rigid-ion Morse (force field) run on orthorhombic strontium zirconate (SrZrO3) in Pnma, #62, biaxially strained by +1.5% in the (001) plane finished: total energy per atom referenced to zero strain = 5.564 meV atom⁻¹, ⟨σ∥⟩ (tension positive) = 4.220 GPa
PBE run on wurtzite zinc oxide, +1.6% uniaxial strain parallel to [1-100] finished: lattice parameter a = 3.313 Å, length of lattice vector c = 5.271 Å, density ρ = 5.456 g cm⁻³, average nearest-neighbor distance ⟨dNN⟩ = 2.002 Å, shortest Zn–neighbor distance in the first coordination shell = 2.002 Å, d_max from Zn to its first coordination shell = 2.009 Å; vs experiment: unstrained ZnO (P63mc): a = 3.25, c = 5.204 Å (bulk); unstrained ZnO (hexagonal (6mm), P63mc): density = 5.68 g/cm³ (single crystal)